Simulation summary

Formula  Case  Method  Remark  Result
O interstitial at the asymmetric Σ27 (1 -4 1)/(-11 -4 5) grain boundary in fcc Ir (35.4° misorientation)  site ranked 1 of 123 from the most stable by a learned potential, 1.06 solute atoms per nm²  PBEsol+SOC + Landauer transport  the same calculation in r2SCAN missed its lab check on pure metals' clean boundaries  excess specific resistance relative to the clean boundary 0.025 fΩ m²; AR 0.674 fΩ m²; mean probability of electron backscattering into the (1 -4 1) grain for incidence from that grain 56.7 %; mean probability of electron backscattering into the (-11 -4 5) grain for incidence from that grain 56.4 %; area-normalized Landauer conductance 0.8391 ×10¹⁵ S/m²
dissociation of adsorbed N2H4 into adsorbed NH2NH and H on Rh(211) at an EtCp precoverage of 1.7 nm⁻²  1.78 nm² cell  harmonic transition-state theory on optB88-vdW//rev-vdW-DF2  the same calculation in rev-vdW-DF2 missed its lab check on clean surfaces' barriers  log10 of the forward rate constant in s⁻¹ at 200 °C 7.7; log10 of the forward rate constant in s⁻¹ at 300 °C 8.7; log10 of the forward rate constant in s⁻¹ at 400 °C 9.4; log10 of the reverse rate constant in s⁻¹ at 300 °C, per site at unit coverages 4.0
beta-silicon nitride  O_N-H_i pair, on the N site with 3 Si neighbours at a mean 1.74 Å, net spin 1 μB at charge -1 and 0 μB at charge -2, in a metastable form at charge -1  HSE06 + one-dimensional multiphonon theory  one charge is never the lowest (negative U); it has rearranged away from the named sites; the pair isn't bound at some charges; one vibration describes it poorly; such values missed their lab check badly, and real capture can be far faster  electron capture cross section by direct multiphonon emission at 300 K for the defect in charge state -1 1.5e-16 cm²; electron capture cross section by direct multiphonon emission at 150 K for the defect in charge state -1 2.3e-17 cm²; electron capture cross section by direct multiphonon emission at 450 K for the defect in charge state -1 3.3e-16 cm²; direct multiphonon electron capture coefficient at 300 K for the defect in charge state -1 2e-09 cm³/s; thermal activation energy of σn near 300 K, electron capture at q = -1 0.06 eV
α-cristobalite SiO2(101) surface with 2.4 OSi(CH3)3 and 2.4 OH groups per nm²  Hf atom (in a molecule with no bond to the surface; bonded to 4 N) of intact adsorbed Hf(NEtMe)4, coverage 0.61 per nm²  r²SCAN ΔSCF on r²SCAN+rVV10 geometries  not checked against measurements; one of several forms of this termination; less sure for a transition metal in a compound  hafnium 4f7/2 photoemission binding-energy shift ΔEb, referenced to Hf bound to 4 N in tetrakis(ethylmethylamino)hafnium gas -0.60 eV; initial-state core-level binding-energy shift of Hf 4f7/2 relative to Hf bonded to 4 N in TEMAH gas -0.05 eV; screening contribution to the Hf 4f7/2 binding-energy shift relative to gas-phase tetrakis(ethylmethylamido)hafnium (Hf bonded to 4 N) -0.55 eV